DFT results

* BiSrLi (P6$_3$/mmc): hybrid DFT (HSE06) theoretical direct band gap 1.20 eV, mass per unit volume 5.71 g/cm3, formation energy with respect to competing phases 12 meV per atom
* Zr$_2$Fr$_5$Br$_2$F$_{11}$ (C2/m): hybrid DFT (HSE06) theoretical direct band gap 5.09 eV
* LaTh2PS4 (Pna21): r2SCAN+rVV10 theoretical direct band gap 0.94 eV
* Tl3NiCl5 (Cmcm): r2SCAN+U theoretical direct band gap 2.83 eV
* Rb6SrS4 (P63mc): DFT (r2SCAN) theoretical direct band gap 2.65 eV
* AgTa(BO3)2 (R-3): hybrid DFT (HSE06) theoretical direct band gap 4.91 eV, mass per unit volume 5.84 g/cm3, formation energy with respect to competing phases 30 meV per atom
* RbSiF$_5$ (Pna2$_1$): PBE0 theoretical direct band gap 10.18 eV, mass per unit volume 3.23 g/cm3, formation energy with respect to competing phases 21 meV per atom
* K$_4$Te$_2$CO$_3$ (Pmmn): hybrid DFT (HSE06) theoretical direct band gap 1.92 eV